Calculated properties

the gas-phase reaction TiCl3(NHiPr) → TiCl3(NH2) + propene by r2SCAN-D4//PBE0-D3(BJ) (remark: not checked against measurements) -> activation enthalpy at 298 K (one step) 253.1 kJ/mol
gas-phase reaction Si(CH3)3(OCH3) + cyclo[OSiH2OSiH2OSiH2] → Si(CH3)3(OSiH2OSiH2OSiH2OCH3), second reactant: a molecular model of a siloxane ring of three Si; surface modeled: silica by ωB97M-V//ωB97X-D3(BJ) (remark: not checked against measurements) -> activation enthalpy at 298 K (from separated reactants, singlet path) 90.6 kJ/mol
gas-phase SiH$_{2}$Cl$_{2}$ activation by RhH(CO)$_{3}$ through oxidative addition to yield RhH(SiH$_{2}$Cl)Cl(CO)$_{3}$ by r2SCAN-D4//ωB97X-D3(BJ) (remark: the same calculation in ωB97M-V missed its lab check on activation energies) -> activation enthalpy at 298 K (from separated reactants, singlet path) 49.5 kJ/mol
gas-phase reaction MoCp2 + SiH3OH → MoH(OSiH3)Cp2, second reactant: a molecular model of a lone silanol, in its smallest model; surface modeled: silica by PBE0-D3(BJ)//ωB97X-D3(BJ) (remark: not checked against measurements) -> activation enthalpy at 298 K (from separated reactants, triplet path) 96.8 kJ/mol
the gas-phase reaction Zn(C2H5)Cl → ZnHCl + C2H4 by ωB97M(2)//PBE0-D3(BJ) (remark: the same calculation in ωB97M-V missed its lab check on main-group barriers) -> activation enthalpy at 298 K (one step) 219.6 kJ/mol
gas-phase reaction MoCl4(thf)2 + H2 → MoHCl3(thf)2 + HCl, thf: tetrahydrofuran by ωB97M(2)//PBE0-D3(BJ) (remark: not checked against measurements; oxidative addition wasn't searched) -> activation enthalpy at 298 K (one step, from separated reactants) 139.4 kJ/mol
gas-phase reaction HfCl4 + SiH3NHSiH3 → Hf(N(SiH3)2)Cl3 + HCl, second reactant: a molecular model of an imide bridge; surface modeled: silicon nitride by ωB97M-V//ωB97X-D3(BJ) (remark: not checked against measurements; another of the model's groups binds in the highest saddle, which may lie too low) -> activation enthalpy at 298 K (from separated reactants, singlet path) 60.3 kJ/mol
gas-phase reaction AlMe2(OiPr) + HF → AlMe2F + iPrOH by ωB97M(2)//PBE0-D3(BJ) (remark: not checked against measurements; the reactants first form a complex; the barrier from the reactants' complex may be much higher) -> activation enthalpy at 298 K (one step, from separated reactants) -38.7 kJ/mol
the gas-phase reaction VO(OiPr)3 + H2O → VO(OH)(OiPr)2 + iPrOH by CCSD(T)//PBE0-D3(BJ) (remark: not checked against measurements; the barrier from the reactants' complex may be much higher) -> activation enthalpy at 298 K (one step, from separated reactants) 48.6 kJ/mol
gas-phase reaction SnEt4 + H2S → SnEt3(SH) + C2H6 by r2SCAN-D4//PBE0-D3(BJ) (remark: not checked against measurements; the barrier from the reactants' complex may be much higher) -> activation enthalpy at 298 K (one step, from separated reactants) 110.3 kJ/mol
gas-phase reaction InI3 + H2S → InI2(SH) + HI by ωB97M(2)//PBE0-D3(BJ) (remark: not checked against measurements; the saddle lies below the separated products; the barrier from the reactants' complex may be much higher) -> activation enthalpy at 298 K (one step, from separated reactants) 38.0 kJ/mol
the gas-phase reaction B(NiPr2)3 → B(NHiPr)(NiPr2)2 + propene by r2SCAN-D4//PBE0-D3(BJ) (remark: not checked against measurements) -> activation enthalpy at 298 K (one step) 279.5 kJ/mol
gas-phase protolysis Mo(CH2CHCH2)Cp(CO)2 + HCOOH → Mo(HCOO)Cp(CO)2 + CH3CHCH2 by ωB97M-V//ωB97X-D3(BJ) (remark: this method missed its lab check on activation energies; a lower saddle may exist) -> activation enthalpy at 298 K (from separated reactants, singlet path) 111.5 kJ/mol
gas-phase reaction AlI3 + H2O → AlI2(OH) + HI by CCSD(T)//PBE0-D3(BJ) (remark: not checked against measurements; the saddle lies below the separated products; the reactants first form a complex; the barrier from the reactants' complex may be much higher) -> activation enthalpy at 298 K (one step, from separated reactants) -4.3 kJ/mol
vapor-phase exchange reaction of In(CH$_{3}$)$_{3}$ with SiH$_{3}$N(CH$_{3}$)$_{2}$ yielding In(N(CH$_{3}$)$_{2}$)(CH$_{3}$)$_{2}$ and SiH$_{3}$CH$_{3}$ by r2SCAN-D4//ωB97X-D3(BJ) (remark: not checked against measurements) -> activation enthalpy at 298 K (from separated reactants, singlet path) 51.6 kJ/mol
gas-phase reaction SeMe2 + H2O → SeMe(OH) + CH4 by ωB97M-V//PBE0-D3(BJ) (remark: not checked against measurements; the barrier from the reactants' complex may be much higher) -> activation enthalpy at 298 K (one step, from separated reactants) 349.0 kJ/mol, Gibbs energy of activation at 298 K and 1 bar (one step, from separated reactants) 391 kJ/mol, Gibbs energy of activation at 500 K and 1 bar (one step, from separated reactants) 419 kJ/mol, Gibbs energy of activation at 700 K and 1 bar (one step, from separated reactants) 446 kJ/mol
the gas-phase reaction SiH3(NMe2) + H2O → SiH2(NMe2)(OH) + H2 by CCSD(T)//PBE0-D3(BJ) (remark: not checked against measurements; the barrier from the reactants' complex may be much higher) -> activation enthalpy at 298 K (one step, from separated reactants) 133.9 kJ/mol
the gas-phase reaction POCl3 + H2O → POCl2(OH) + HCl by CCSD(T)//PBE0-D3(BJ) (remark: not checked against measurements; the barrier from the reactants' complex may be much higher) -> activation enthalpy at 298 K (one step, from separated reactants) 161.9 kJ/mol
gas-phase reaction In(iPr)3 → InH(iPr)2 + propene by PBE0-D3(BJ) (remark: not checked against measurements) -> activation enthalpy at 298 K (one step) 133.9 kJ/mol, activation entropy at 298 K and 1 bar (one step) -27 J/(mol K)
gas-phase reaction CoCp(CO)2 + SiH(NH2)3 → CoH(CO)2 + Si(NH2)3(cyclo[CHCHCHCHCH]), second reactant: a molecular model of a hydride on nitride; surface modeled: silicon nitride by ωB97M-V//ωB97X-D3(BJ) (remark: not checked against measurements; the saddle lies below the separated products; another of the model's groups binds in the highest saddle, which may lie too low; part of the path wasn't followed, so the barrier may be higher) -> activation enthalpy at 298 K (from separated reactants, singlet path) 168.4 kJ/mol
the gas-phase reaction Rh(allyl)(chd) + NH3 → Rh(NH2)(chd) + propene, chd: 1,3-cyclohexadiene by r2SCAN-D4//PBE0-D3(BJ) (remark: not checked against measurements; the saddle lies below the separated products; the barrier from the reactants' complex may be much higher) -> activation enthalpy at 298 K (one step, from separated reactants) 56.5 kJ/mol
gas-phase protolysis Si(CH3)3(N(CH3)2) + N2H4 → Si(CH3)3(NHNH2) + HN(CH3)2 by PW6B95-D3(BJ)//ωB97X-D3(BJ) (remark: the same calculation in ωB97M-V missed its lab check on activation energies) -> activation enthalpy at 298 K (from separated reactants, singlet path) 124.6 kJ/mol
gas-phase reaction AlH2(MeCp) → AlH3 + cyclo[C(CH2)CHCHCHCH] by ωB97M-V//PBE0-D3(BJ) (remark: this method missed its lab check on main-group barriers; the saddle lies below the separated products; a bond opens before this saddle, over an unknown barrier) -> activation enthalpy at 298 K (one step) 199.6 kJ/mol
the gas-phase reaction Si(OCH3)3(CH2CH2CH3) + cyclo[OSiH2OSiH2] → Si(OCH3)2(CH2CH2CH3)(OSiH2OSiH2OCH3), second reactant: a molecular model of a siloxane ring of two Si; surface modeled: silica by PW6B95-D3(BJ)//ωB97X-D3(BJ) (remark: not checked against measurements) -> activation enthalpy at 298 K (from separated reactants, singlet path) -12.0 kJ/mol
SiH$_{3}$N(CH$_{3}$)$_{2}$ + Al(CH$_{3}$)$_{3}$ → SiH$_{2}$(CH$_{3}$)(N(CH$_{3}$)$_{2}$) + AlH(CH$_{3}$)$_{2}$ (ligand exchange, gas phase) by r2SCAN-D4//ωB97X-D3(BJ) (remark: not checked against measurements) -> activation enthalpy at 298 K (from separated reactants, singlet path) 37.6 kJ/mol
gas-phase formation of W(HCOO)F$_{5}$ and HF from WF$_{6}$ and HCOOH by protonolysis by CCSD(T)//ωB97X-D3(BJ) (ωB97X-V for some structures) (remark: the same calculation in ωB97M-V missed its lab check on activation energies; its basis overbinds saddles with such heavy atoms, so the barrier is probably too low) -> activation enthalpy at 298 K (from separated reactants, singlet path) 54.0 kJ/mol
the gas-phase ligand exchange SiH2I2 + Zn(C2H5)2 → SiHI2CH2CH3 + ZnH(C2H5) by r2SCAN-D4//ωB97X-D3(BJ) (remark: not checked against measurements) -> activation enthalpy at 298 K (from separated reactants, singlet path) 101.2 kJ/mol
gas-phase reaction GaMe2(NHEt) → GaHMe2 + HN=CHMe by CCSD(T)//PBE0-D3(BJ) (remark: not checked against measurements) -> activation enthalpy at 298 K (one step) 150.0 kJ/mol
gas-phase reaction Pb(OMe)2 → PbH(OMe) + HCHO by r2SCAN-D4//ωB97M-V (remark: not checked against measurements; the saddle lies below the separated products) -> activation enthalpy at 298 K (one step) 119.2 kJ/mol
exchange reaction MoO$_{2}$F$_{2}$(g) + SiH$_{2}$Cl$_{2}$(g) → MoO$_{2}$ClF(g) + SiH$_{2}$ClF(g) by CCSD(T)//ωB97X-D3(BJ) (remark: not checked against measurements; its basis overbinds saddles with such heavy atoms, so the barrier is probably too low) -> activation enthalpy at 298 K (from separated reactants, singlet path) 38.2 kJ/mol
the gas-phase reaction HfCp2Cl2 + HOSiH2OSiH2OH → Hf(OSiH2OSiH2OH)Cp2Cl + HCl, second reactant: a molecular model of a pair of neighbouring silanols; surface modeled: silica by r2SCAN-D4//ωB97X-D3(BJ) (remark: not checked against measurements; the saddle lies below the separated products; a proton relay through the neighboring OH wasn't searched, and can be far lower; a lower saddle may exist) -> activation enthalpy at 298 K (from separated reactants, singlet path) -16.0 kJ/mol
the gas-phase abstraction SiHCl3 + H → SiHCl2 + HCl by CCSD(T)//ωB97X-D3(BJ) (remark: the same calculation in ωB97M-V missed its lab check on activation energies) -> activation enthalpy at 298 K (from separated reactants, doublet path) 79.5 kJ/mol